Relaxed structures from a DFT study of P at the coincidence interface of Cu(111) with Al-terminated wurtzite AlN(0001)

They can include metastable forms and reference structures, such as a clean host or a free molecule. Learned potentials proposed many of the starting structures, and made any amorphous part.

A periodic cell (Al36Cu90N36P), relaxed in r2SCAN with the first 31 atoms held:
163
Lattice="8.849 2.1896 0 -6.3207 6.5687 0 0 0 24.834" pbc="T T T"
Al -0.415 1.695 21.163
Al 2.532 2.424 21.188
Al 5.483 3.158 21.188
Al -2.521 3.887 21.188
Al 0.422 4.62 21.188
Al 3.372 5.347 21.188
Al -4.635 6.074 21.163
Al -1.684 6.802 21.188
Al 1.267 7.54 21.163
N 2.532 8.752 21.696
N -2.098 2.185 21.773
N 0.848 2.913 21.769
N 1.684 5.836 21.773
N 4.638 6.561 21.769
N -3.369 7.286 21.773
N -0.419 8.024 21.769
N 3.796 3.643 21.854
N -1.261 5.103 21.875
Cu 6.308 2.039 23.657
Cu -1.423 2.164 23.677
Cu 3.806 2.225 23.672
Cu 1.15 2.269 23.657
Cu 2.563 4.343 23.672
Cu 5.019 4.361 23.672
Cu 1.365 6.432 23.677
Cu 3.929 6.621 23.657
Cu -3.725 6.712 23.677
Cu 2.532 8.752 23.653
Cu -0.07 4.348 23.751
Cu -2.51 4.449 23.751
Cu -1.202 6.512 23.751
Cu -0.022 1.45 0.856
Cu 5.038 1.441 0.901
Cu 2.499 1.486 0.882
Cu -1.274 3.618 0.938
Cu 3.793 3.64 0.903
Cu 6.307 3.596 0.884
Cu 1.267 3.659 0.898
Cu -5.045 5.848 0.858
Cu -2.541 5.849 0.939
Cu 0.024 5.83 0.939
Cu 2.577 5.838 0.883
Cu 5.074 5.818 0.902
Cu 1.276 7.999 0.858
Cu 1.259 0.714 2.949
Cu 2.527 7.283 2.95
Cu -2.536 2.894 2.976
Cu 0.003 2.901 2.968
Cu 2.525 2.905 2.963
Cu 5.051 2.901 2.965
Cu 7.584 2.901 2.951
Cu -3.798 5.09 2.971
Cu -1.266 5.089 2.987
Cu 1.272 5.094 2.974
Cu 3.792 5.091 2.967
Cu -2.538 7.288 2.976
Cu -0.006 7.288 2.968
Cu -1.275 2.171 5.023
Cu 1.26 2.164 5.022
Cu 3.788 2.166 5.027
Cu 6.314 2.171 5.022
Cu -2.538 4.357 5.044
Cu -0.004 4.353 5.046
Cu 2.522 4.353 5.027
Cu 5.043 4.355 5.032
Cu -3.797 6.547 5.03
Cu -1.272 6.542 5.04
Cu 1.251 6.544 5.024
Cu 3.784 6.544 5.021
Cu 2.521 8.732 5.013
Cu -0.033 1.426 7.062
Cu 2.527 1.43 7.083
Cu 5.064 1.419 7.085
Cu -1.278 3.627 7.117
Cu 1.255 3.615 7.096
Cu 3.78 3.623 7.083
Cu 6.295 3.628 7.089
Cu -5.06 5.815 7.08
Cu -2.535 5.814 7.12
Cu -0.007 5.796 7.12
Cu 2.516 5.826 7.071
Cu 5.041 5.809 7.101
Cu 1.249 7.998 7.077
Cu 1.257 0.7 9.12
P 2.532 2.88 9.102
Cu 7.562 2.902 9.114
Cu 2.51 7.261 9.113
Cu -2.547 2.888 9.174
Cu -0.006 2.902 9.16
Cu 5.027 2.892 9.158
Cu -3.808 5.062 9.164
Cu -1.277 5.085 9.218
Cu 1.261 5.069 9.184
Cu 3.77 5.06 9.16
Cu -2.547 7.275 9.19
Cu -0.025 7.27 9.157
Cu 2.515 8.737 11.124
Cu -1.246 2.165 11.21
Cu 1.278 2.155 11.197
Cu 6.324 2.185 11.198
Cu 3.75 6.536 11.205
Cu 1.241 6.563 11.214
Cu 3.793 2.159 11.315
Cu -2.545 4.344 11.327
Cu -0.011 4.366 11.346
Cu 2.512 4.353 11.317
Cu 5.068 4.369 11.305
Cu -3.823 6.499 11.251
Cu -1.282 6.56 11.324
Al 2.968 0.752 13.603
Al 0.846 2.917 13.589
Al 3.794 3.642 13.58
Al -4.199 4.384 13.593
Al 6.73 4.377 13.595
Al -1.263 5.107 13.602
Al 1.703 5.812 13.594
Al -0.413 8.009 13.594
Al 2.534 8.751 13.616
N -0.424 1.701 14.237
N 5.481 3.149 14.244
N 0.422 4.615 14.248
N 3.388 5.35 14.248
N -4.62 6.089 14.242
N 1.274 7.523 14.243
N 2.528 2.438 14.262
N -2.523 3.89 14.255
N -1.678 6.808 14.256
Al -0.419 1.701 16.148
Al 5.482 3.157 16.148
Al 3.378 5.347 16.149
Al 2.533 2.431 16.156
Al -2.525 3.889 16.155
Al 0.425 4.614 16.151
Al -4.625 6.08 16.152
Al -1.679 6.809 16.157
Al 1.269 7.531 16.151
N 0.847 2.914 16.768
N 3.799 3.646 16.767
N -4.21 4.375 16.767
N 6.743 4.375 16.764
N -1.259 5.104 16.767
N 1.691 5.827 16.765
N -6.316 6.564 16.754
N -3.362 7.297 16.769
N -0.416 8.025 16.766
Al -2.104 2.187 18.666
Al 0.848 2.915 18.669
Al 3.797 3.645 18.662
Al -1.26 5.104 18.663
Al 1.688 5.83 18.666
Al -6.317 6.564 18.66
Al 4.639 6.561 18.669
Al -3.363 7.293 18.669
Al -0.419 8.025 18.668
N -0.418 1.701 19.26
N 2.539 2.43 19.285
N 5.477 3.161 19.285
N -2.521 3.892 19.286
N 0.42 4.617 19.287
N 3.374 5.341 19.285
N -4.628 6.076 19.26
N -1.678 6.802 19.287
N 1.266 7.534 19.259

A periodic cell (Al36Cu90N36P), relaxed in r2SCAN with the first 31 atoms held:
163
Lattice="8.849 2.1896 0 -6.3207 6.5687 0 0 0 24.834" pbc="T T T"
Al -0.415 1.695 21.163
Al 2.532 2.424 21.188
Al 5.483 3.158 21.188
Al -2.521 3.887 21.188
Al 0.422 4.62 21.188
Al 3.372 5.347 21.188
Al -4.635 6.074 21.163
Al -1.684 6.802 21.188
Al 1.267 7.54 21.163
N 2.532 8.752 21.696
N -2.098 2.185 21.773
N 0.848 2.913 21.769
N 1.684 5.836 21.773
N 4.638 6.561 21.769
N -3.369 7.286 21.773
N -0.419 8.024 21.769
N 3.796 3.643 21.854
N -1.261 5.103 21.875
Cu 6.308 2.039 23.657
Cu -1.423 2.164 23.677
Cu 3.806 2.225 23.672
Cu 1.15 2.269 23.657
Cu 2.563 4.343 23.672
Cu 5.019 4.361 23.672
Cu 1.365 6.432 23.677
Cu 3.929 6.621 23.657
Cu -3.725 6.712 23.677
Cu 2.532 8.752 23.653
Cu -0.07 4.348 23.751
Cu -2.51 4.449 23.751
Cu -1.202 6.512 23.751
Cu 5.038 1.443 0.902
Cu -0.02 1.452 0.856
Cu 2.498 1.488 0.884
Cu -1.274 3.619 0.937
Cu 3.794 3.64 0.906
Cu 6.307 3.597 0.884
Cu 1.267 3.66 0.903
Cu 0.025 5.833 0.937
Cu 2.575 5.839 0.882
Cu 5.072 5.818 0.9
Cu -5.045 5.851 0.856
Cu -2.542 5.851 0.938
Cu 1.276 8 0.856
Cu 7.584 2.9 2.948
Cu 2.525 7.285 2.948
Cu 1.257 0.713 2.95
Cu -2.537 2.895 2.972
Cu -0.001 2.901 2.97
Cu 2.526 2.909 2.972
Cu 5.052 2.9 2.969
Cu -3.802 5.089 2.969
Cu -1.268 5.095 2.983
Cu 1.268 5.098 2.975
Cu 3.789 5.093 2.967
Cu -2.543 7.29 2.978
Cu -0.005 7.289 2.97
Cu -1.278 2.171 5.022
Cu 1.261 2.168 5.019
Cu 3.787 2.17 5.035
Cu 6.315 2.169 5.028
Cu -2.537 4.359 5.038
Cu -0.01 4.355 5.039
Cu 2.516 4.361 5.035
Cu 5.042 4.357 5.024
Cu -3.806 6.542 5.032
Cu -1.28 6.548 5.04
Cu 1.249 6.546 5.03
Cu 3.779 6.543 5.025
Cu 2.518 8.738 5.013
Cu 2.522 1.431 7.086
Cu 5.047 1.435 7.101
Cu -0.01 1.461 7.061
Cu -1.281 3.624 7.114
Cu 1.256 3.628 7.097
Cu 3.775 3.628 7.088
Cu 6.303 3.622 7.084
Cu -5.075 5.807 7.083
Cu -2.552 5.811 7.121
Cu -0.043 5.798 7.101
Cu 2.507 5.81 7.094
Cu 5.058 5.8 7.087
Cu 1.249 8.001 7.082
Cu 1.265 0.702 9.116
Cu 5.028 2.905 9.149
Cu 7.561 2.917 9.112
P 2.49 7.247 9.109
Cu -2.553 2.893 9.173
Cu -0.006 2.899 9.157
Cu 2.52 2.888 9.15
Cu -3.81 5.064 9.173
Cu -1.284 5.083 9.217
Cu 1.239 5.069 9.176
Cu 3.763 5.067 9.158
Cu -2.536 7.273 9.175
Cu -0.022 7.28 9.168
Cu 2.503 8.705 11.11
Cu 1.25 2.119 11.201
Cu -1.257 2.15 11.213
Cu 6.296 2.196 11.219
Cu -3.798 6.519 11.241
Cu 1.225 6.537 11.234
Cu 3.742 6.535 11.224
Cu 3.779 2.153 11.287
Cu -2.553 4.332 11.329
Cu -0.014 4.339 11.322
Cu 2.491 4.311 11.305
Cu 5.031 4.364 11.276
Cu -1.279 6.55 11.321
Al 2.972 0.744 13.606
Al 0.841 2.919 13.591
Al 3.801 3.64 13.583
Al -4.204 4.383 13.595
Al 6.725 4.377 13.595
Al -1.259 5.101 13.597
Al 1.705 5.818 13.597
Al -6.314 6.564 13.599
Al -0.411 8.007 13.608
N -0.427 1.7 14.236
N 0.426 4.617 14.249
N 3.389 5.345 14.25
N -4.622 6.089 14.241
N 1.278 7.527 14.247
N 2.53 2.436 14.253
N 5.482 3.147 14.251
N -2.526 3.891 14.251
N -1.674 6.802 14.258
Al -0.419 1.699 16.147
Al 2.534 2.429 16.153
Al 5.483 3.155 16.153
Al -2.525 3.889 16.153
Al 0.427 4.614 16.152
Al 3.379 5.345 16.151
Al -4.626 6.08 16.15
Al -1.676 6.805 16.159
Al 1.272 7.532 16.153
N 0.848 2.913 16.766
N 3.799 3.643 16.767
N -4.21 4.374 16.766
N 6.744 4.375 16.764
N -1.258 5.101 16.768
N 1.692 5.827 16.766
N -6.315 6.564 16.756
N -3.361 7.295 16.766
N -0.415 8.023 16.768
Al -2.104 2.187 18.666
Al 0.849 2.914 18.668
Al 3.797 3.643 18.662
Al -1.259 5.102 18.663
Al 1.689 5.83 18.667
Al -6.316 6.563 18.661
Al 4.639 6.561 18.668
Al -3.363 7.292 18.668
Al -0.418 8.024 18.669
N -0.418 1.701 19.26
N 2.539 2.429 19.284
N 5.478 3.161 19.285
N -2.521 3.891 19.286
N 0.42 4.616 19.287
N 3.375 5.34 19.285
N -4.627 6.075 19.26
N -1.678 6.801 19.286
N 1.266 7.533 19.26

A periodic cell (Al36Cu91N36P), relaxed in r2SCAN with the first 31 atoms held:
164
Lattice="8.849 2.1896 0 -6.3207 6.5687 0 0 0 24.834" pbc="T T T"
Al -0.415 1.695 21.163
Al 2.532 2.424 21.188
Al 5.483 3.158 21.188
Al -2.521 3.887 21.188
Al 0.422 4.62 21.188
Al 3.372 5.347 21.188
Al -4.635 6.074 21.163
Al -1.684 6.802 21.188
Al 1.267 7.54 21.163
N 2.532 8.752 21.696
N -2.098 2.185 21.773
N 0.848 2.913 21.769
N 1.684 5.836 21.773
N 4.638 6.561 21.769
N -3.369 7.286 21.773
N -0.419 8.024 21.769
N 3.796 3.643 21.854
N -1.261 5.103 21.875
Cu 6.308 2.039 23.657
Cu -1.423 2.164 23.677
Cu 3.806 2.225 23.672
Cu 1.15 2.269 23.657
Cu 2.563 4.343 23.672
Cu 5.019 4.361 23.672
Cu 1.365 6.432 23.677
Cu 3.929 6.621 23.657
Cu -3.725 6.712 23.677
Cu 2.532 8.752 23.653
Cu -0.07 4.348 23.751
Cu -2.51 4.449 23.751
Cu -1.202 6.512 23.751
Cu -0.017 1.47 0.846
Cu -5.045 5.872 0.844
Cu 1.277 8.02 0.848
Cu 2.498 1.506 0.87
Cu 5.041 1.46 0.889
Cu -1.272 3.638 0.923
Cu 6.307 3.612 0.871
Cu 1.272 3.683 0.888
Cu 3.796 3.66 0.894
Cu 5.076 5.836 0.888
Cu -2.54 5.87 0.924
Cu 0.03 5.853 0.926
Cu 2.579 5.859 0.871
Cu 1.262 0.751 2.929
Cu -2.525 2.931 2.942
Cu 0.01 2.943 2.942
Cu 2.531 2.943 2.94
Cu 5.055 2.937 2.94
Cu 7.591 2.94 2.923
Cu -3.803 5.128 2.939
Cu 3.797 5.135 2.943
Cu -0.001 7.327 2.948
Cu 2.527 7.324 2.931
Cu -1.263 5.132 2.957
Cu 1.277 5.137 2.952
Cu -2.536 7.323 2.952
Cu -0.003 0.037 4.983
Cu -1.255 2.232 4.986
Cu 1.269 2.222 4.984
Cu 3.795 2.22 4.992
Cu 6.326 2.233 4.98
Cu -2.543 4.419 4.979
Cu 0 4.424 5.003
Cu 2.531 4.412 4.984
Cu 5.06 4.418 4.973
Cu -3.799 6.6 4.993
Cu -1.26 6.603 5.012
Cu 1.254 6.601 5.005
Cu 3.774 6.608 5
Cu 0.01 1.504 7.041
Cu 2.526 1.494 7.046
Cu 5.082 1.518 7.039
Cu -1.305 3.729 7.022
Cu 1.257 3.697 7.019
Cu 3.815 3.705 7.002
Cu 6.325 3.714 7.022
Cu -2.528 5.894 7.048
Cu 5.039 5.888 7.026
Cu 1.261 8.071 7.032
Cu -5.072 5.902 7.064
Cu -0.005 5.879 7.121
Cu 2.508 5.858 7.059
Cu -0.095 3.026 8.983
Cu 2.586 3.017 8.98
Cu 7.556 2.989 9.04
Cu -3.796 5.151 9.043
Cu -2.559 2.989 9.108
Cu 5.063 3.01 9.08
Cu 3.801 5.169 9.106
Cu 2.515 7.302 9.06
Cu -2.47 7.403 9.062
Cu 0.029 7.37 9.141
Cu 1.276 0.839 9.212
Cu 1.245 5.096 9.203
Cu -1.318 5.211 9.205
Cu 1.235 2.918 10.911
Cu 2.28 8.661 11.046
Cu -1.223 2.25 11.131
Cu -3.446 6.441 11.053
Cu 6.232 2.334 11.192
Cu 3.727 2.358 11.16
Cu 1.245 6.607 11.22
Cu 3.864 6.721 11.153
Cu -2.493 4.317 11.342
Cu 5.077 4.469 11.272
Cu -0.145 4.661 11.346
Cu 2.668 4.676 11.336
Cu -1.175 6.793 11.315
P 1.319 1.069 11.872
Al 3.808 3.613 13.591
Al 6.734 4.354 13.586
Al -1.266 5.075 13.61
Al 1.699 5.787 13.601
Al 4.64 6.514 13.614
Al -0.414 7.987 13.588
Al 0.861 2.856 13.655
Al -6.3 6.55 13.714
Al -3.402 7.253 13.719
N 5.49 3.124 14.248
N 0.427 4.574 14.249
N 1.27 7.499 14.25
N -0.448 1.688 14.296
N 2.558 2.415 14.302
N -2.526 3.859 14.267
N 3.378 5.305 14.27
N -4.63 5.996 14.335
N -1.687 6.779 14.255
Al -0.43 1.685 16.187
Al 2.542 2.413 16.187
Al 5.484 3.138 16.153
Al -2.529 3.863 16.166
Al 0.426 4.591 16.157
Al 3.377 5.319 16.167
Al -4.631 6.035 16.212
Al -1.679 6.786 16.165
Al 1.265 7.509 16.163
N 0.85 2.896 16.782
N 3.806 3.624 16.787
N 6.735 4.356 16.787
N -1.259 5.082 16.769
N 1.688 5.807 16.772
N 4.64 6.524 16.8
N -3.362 7.271 16.781
N -0.42 8.004 16.77
N 2.524 8.732 16.775
Al 0.849 2.905 18.68
Al 3.8 3.632 18.674
Al 6.741 4.365 18.68
Al -1.26 5.091 18.667
Al 1.686 5.818 18.673
Al 4.639 6.542 18.688
Al -3.362 7.28 18.68
Al -0.42 8.013 18.672
Al 2.528 8.741 18.676
N -0.419 1.692 19.264
N 2.539 2.418 19.288
N 5.478 3.148 19.292
N -2.519 3.882 19.294
N 0.418 4.607 19.29
N 3.37 5.327 19.293
N -4.629 6.063 19.262
N -1.678 6.79 19.289
N 1.262 7.521 19.263

A slab (Al36Cu91N36P, net moment 1 μB), relaxed in r2SCAN with the first 31 atoms held:
164
Lattice="8.849 2.1896 0 -6.3207 6.5687 0 0 0 35.53" pbc="T T F"
Al -0.415 1.694 14.159
Al 2.531 2.423 14.184
Al 5.483 3.157 14.184
Al -2.521 3.886 14.184
Al 0.422 4.619 14.184
Al 3.371 5.346 14.184
Al -4.636 6.073 14.159
Al -1.685 6.801 14.184
Al 1.267 7.539 14.159
N 2.531 8.751 14.692
N -2.099 2.185 14.769
N 0.847 2.913 14.765
N 3.795 3.642 14.85
N 1.684 5.836 14.769
N 4.637 6.56 14.765
N -3.369 7.286 14.769
N -0.42 8.023 14.765
N -1.261 5.102 14.871
Cu 2.531 8.751 16.649
Cu 6.308 2.038 16.653
Cu -1.423 2.163 16.673
Cu 3.805 2.225 16.668
Cu 1.149 2.268 16.653
Cu -0.071 4.347 16.747
Cu 2.562 4.343 16.668
Cu -2.511 4.448 16.747
Cu 5.018 4.36 16.668
Cu 1.365 6.431 16.673
Cu -1.203 6.511 16.747
Cu 3.928 6.621 16.653
Cu -3.726 6.712 16.673
P 1.241 1.218 4.683
Al 0.152 0.11 6.487
Al 2.792 0.767 6.48
Al 0.901 2.764 6.477
Al -1.311 5.069 6.476
Al 3.781 3.658 6.557
Al -4.173 4.384 6.598
Al -2.082 2.223 6.917
Al 1.714 5.811 6.891
Al -0.435 8.024 6.918
N 0.417 4.564 7.098
N -1.744 6.803 7.104
N 1.316 7.579 7.088
N 5.478 3.182 7.229
N -0.428 1.7 7.327
N 2.578 2.465 7.298
N -2.52 3.911 7.321
N 3.414 5.352 7.259
N -4.615 6.029 7.313
Al 0.403 4.574 9.089
Al -1.733 6.782 9.091
Al 1.308 7.566 9.137
Al -0.397 1.696 9.202
Al 2.539 2.432 9.154
Al 5.459 3.178 9.195
Al -2.534 3.907 9.215
Al 3.407 5.342 9.178
Al -4.624 6.068 9.17
N -0.423 8.007 9.644
N -1.247 5.117 9.734
N 1.676 5.827 9.657
N 0.856 2.924 9.771
N 3.795 3.648 9.787
N 6.742 4.375 9.764
N -6.309 6.56 9.774
N 4.636 6.56 9.804
N -3.364 7.295 9.767
Al 1.68 5.826 11.639
Al -0.424 8.014 11.641
Al -2.103 2.186 11.684
Al 0.853 2.919 11.677
Al 3.792 3.642 11.682
Al -1.253 5.109 11.655
Al -6.313 6.561 11.682
Al 4.636 6.562 11.697
Al -3.364 7.292 11.672
N -0.416 1.702 12.242
N 1.257 7.526 12.214
N 2.538 2.426 12.273
N 5.481 3.149 12.251
N -2.514 3.895 12.266
N 0.422 4.622 12.259
N 3.36 5.342 12.261
N -4.626 6.077 12.253
N -1.675 6.803 12.257
Cu 5.04 1.444 18.731
Cu -0.02 1.452 18.685
Cu 2.5 1.491 18.713
Cu 3.796 3.642 18.737
Cu 6.308 3.595 18.712
Cu 1.27 3.663 18.731
Cu 2.581 5.84 18.713
Cu 5.077 5.818 18.73
Cu -5.041 5.852 18.685
Cu 1.279 8 18.686
Cu -1.272 3.618 18.765
Cu 0.029 5.833 18.766
Cu -2.539 5.853 18.766
Cu 1.262 0.718 20.782
Cu -2.529 2.895 20.805
Cu 0.007 2.904 20.799
Cu 2.529 2.911 20.802
Cu 5.056 2.905 20.802
Cu 7.588 2.903 20.781
Cu -3.795 5.094 20.799
Cu -1.261 5.096 20.81
Cu 1.278 5.101 20.806
Cu 3.798 5.097 20.802
Cu -2.535 7.295 20.806
Cu 0.002 7.292 20.798
Cu 2.534 7.29 20.781
Cu 2.527 8.743 22.849
Cu -1.264 2.172 22.857
Cu 1.264 2.172 22.858
Cu 3.79 2.175 22.867
Cu 6.32 2.176 22.858
Cu -2.531 4.362 22.863
Cu 0.001 4.363 22.863
Cu 2.529 4.363 22.867
Cu 5.054 4.362 22.867
Cu -3.797 6.553 22.857
Cu -1.266 6.555 22.863
Cu 1.264 6.556 22.857
Cu 3.789 6.554 22.858
Cu -0.005 1.446 24.921
Cu 2.523 1.446 24.926
Cu 5.053 1.448 24.926
Cu -1.269 3.636 24.924
Cu 1.26 3.635 24.926
Cu 3.788 3.636 24.932
Cu 6.317 3.637 24.926
Cu -5.063 5.827 24.921
Cu -2.534 5.826 24.924
Cu -0.004 5.826 24.923
Cu 2.523 5.826 24.926
Cu 5.051 5.827 24.927
Cu 1.26 8.016 24.921
Cu 1.256 0.711 26.982
Cu -2.536 2.901 26.982
Cu -0.007 2.9 26.982
Cu 2.521 2.9 26.985
Cu 5.05 2.901 26.984
Cu 7.578 2.901 26.982
Cu -3.802 5.091 26.982
Cu -1.272 5.091 26.98
Cu 1.256 5.09 26.982
Cu 3.784 5.091 26.984
Cu -2.536 7.28 26.982
Cu -0.007 7.28 26.981
Cu 2.52 7.28 26.981
Cu -1.271 2.17 29.023
Cu 1.257 2.169 29.025
Cu 3.786 2.17 29.025
Cu 6.315 2.17 29.024
Cu -2.536 4.36 29.023
Cu -0.008 4.359 29.023
Cu 2.521 4.359 29.025
Cu 5.05 4.36 29.025
Cu -3.799 6.549 29.024
Cu -1.271 6.549 29.023
Cu 1.257 6.549 29.023
Cu 3.785 6.55 29.025
Cu 2.522 8.738 29.024

A slab (Al36Cu91N36P, net moment 0.9 μB), relaxed in r2SCAN with the first 31 atoms held:
164
Lattice="8.849 2.1896 0 -6.3207 6.5687 0 0 0 35.53" pbc="T T F"
Al -0.415 1.694 14.159
Al 2.531 2.423 14.184
Al 5.483 3.157 14.184
Al -2.521 3.886 14.184
Al 0.422 4.619 14.184
Al 3.371 5.346 14.184
Al -4.636 6.073 14.159
Al -1.685 6.801 14.184
Al 1.267 7.539 14.159
N 2.531 8.751 14.692
N -2.099 2.185 14.769
N 0.847 2.913 14.765
N 3.795 3.642 14.85
N 1.684 5.836 14.769
N 4.637 6.56 14.765
N -3.369 7.286 14.769
N -0.42 8.023 14.765
N -1.261 5.102 14.871
Cu 2.531 8.751 16.649
Cu 6.308 2.038 16.653
Cu -1.423 2.163 16.673
Cu 3.805 2.225 16.668
Cu 1.149 2.268 16.653
Cu -0.071 4.347 16.747
Cu 2.562 4.343 16.668
Cu -2.511 4.448 16.747
Cu 5.018 4.36 16.668
Cu 1.365 6.431 16.673
Cu -1.203 6.511 16.747
Cu 3.928 6.621 16.653
Cu -3.726 6.712 16.673
P -0.422 1.689 4.688
Al 0.7 2.777 6.527
Al -4.146 4.437 6.494
Al -0.45 7.994 6.53
Al -0.031 0.186 6.574
Al -1.917 2.145 6.568
Al -1.339 5.144 6.597
Al -3.334 7.217 6.614
Al 3.818 3.626 6.912
Al 1.669 5.859 6.919
N 2.502 2.401 7.106
N 0.394 4.59 7.106
N 3.4 5.373 7.141
N 5.537 3.163 7.16
N -2.515 3.841 7.202
N -4.678 6.089 7.205
N 1.272 7.595 7.164
N -1.67 6.82 7.332
N -0.408 1.712 7.574
Al 2.49 2.399 9.113
Al 5.536 3.158 9.126
Al -2.52 3.866 9.12
Al 0.393 4.576 9.11
Al 3.403 5.375 9.144
Al -4.653 6.083 9.128
Al 1.267 7.591 9.133
Al -1.679 6.811 9.202
Al -0.418 1.7 9.35
N 3.798 3.632 9.633
N 1.675 5.835 9.632
N 2.938 0.727 9.746
N -4.198 4.383 9.732
N -1.261 5.087 9.745
N 5.911 1.468 9.762
N 0.879 2.947 9.808
N 6.71 4.387 9.825
N 2.541 8.72 9.821
Al 3.797 3.636 11.622
Al 1.679 5.831 11.63
Al 0.864 2.93 11.7
Al -4.204 4.376 11.656
Al 6.726 4.383 11.705
Al -1.262 5.096 11.66
Al -3.372 7.292 11.667
Al -0.418 8.028 11.676
Al 2.538 8.734 11.704
N -0.416 1.704 12.239
N 3.368 5.335 12.218
N 1.26 7.518 12.244
N 2.552 2.432 12.264
N 5.461 3.159 12.269
N -2.526 3.901 12.281
N 0.422 4.63 12.266
N -4.619 6.069 12.255
N -1.681 6.8 12.252
Cu 5.04 1.444 18.731
Cu -0.02 1.452 18.685
Cu 2.5 1.49 18.714
Cu 3.796 3.642 18.737
Cu 6.307 3.595 18.712
Cu 1.27 3.663 18.731
Cu 2.58 5.84 18.713
Cu 5.077 5.818 18.73
Cu -5.041 5.851 18.685
Cu 1.279 8 18.685
Cu -1.272 3.618 18.765
Cu 0.029 5.833 18.766
Cu -2.539 5.853 18.766
Cu 1.262 0.718 20.782
Cu -2.529 2.895 20.805
Cu 0.007 2.904 20.799
Cu 2.529 2.911 20.802
Cu 5.056 2.905 20.802
Cu 7.588 2.903 20.781
Cu -3.795 5.094 20.799
Cu -1.261 5.096 20.81
Cu 1.278 5.101 20.806
Cu 3.798 5.097 20.802
Cu -2.535 7.295 20.806
Cu 0.002 7.292 20.798
Cu 2.534 7.29 20.781
Cu 2.526 8.743 22.849
Cu -1.264 2.171 22.857
Cu 1.264 2.172 22.858
Cu 3.79 2.175 22.867
Cu 6.319 2.176 22.858
Cu -2.531 4.362 22.863
Cu 0.001 4.362 22.863
Cu 2.529 4.363 22.867
Cu 5.054 4.362 22.867
Cu -3.797 6.553 22.857
Cu -1.267 6.554 22.863
Cu 1.264 6.555 22.857
Cu 3.789 6.554 22.858
Cu -0.005 1.446 24.921
Cu 2.523 1.446 24.926
Cu 5.053 1.447 24.926
Cu -1.269 3.635 24.924
Cu 1.26 3.635 24.926
Cu 3.788 3.636 24.932
Cu 6.317 3.637 24.926
Cu -5.063 5.826 24.921
Cu -2.534 5.826 24.924
Cu -0.004 5.826 24.923
Cu 2.523 5.826 24.926
Cu 5.051 5.827 24.927
Cu 1.26 8.016 24.921
Cu 1.256 0.711 26.982
Cu -2.536 2.901 26.982
Cu -0.007 2.9 26.982
Cu 2.521 2.9 26.985
Cu 5.05 2.901 26.984
Cu 7.578 2.9 26.981
Cu -3.802 5.091 26.982
Cu -1.272 5.091 26.98
Cu 1.256 5.09 26.982
Cu 3.784 5.09 26.984
Cu -2.536 7.28 26.982
Cu -0.007 7.28 26.981
Cu 2.52 7.28 26.981
Cu -1.271 2.17 29.023
Cu 1.257 2.169 29.025
Cu 3.786 2.17 29.025
Cu 6.315 2.17 29.024
Cu -2.535 4.36 29.023
Cu -0.008 4.359 29.022
Cu 2.521 4.359 29.025
Cu 5.05 4.36 29.025
Cu -3.799 6.549 29.024
Cu -1.271 6.549 29.023
Cu 1.257 6.549 29.023
Cu 3.785 6.55 29.025
Cu 2.522 8.738 29.024
